monoclinic Ga<sub>2</sub>O<sub>3</sub>, Si interstitial defect (Si<sub>i</sub>), charge +4 | HSE06 (remark: rough, as a distortion around the defect is nearly unstable) | spring constant for stretching between silicon and the closest oxygen atom 24.4 eV/Å² | Si–O stretching force constant for the 2nd to 4th nearest O atoms 20.1 eV/Å²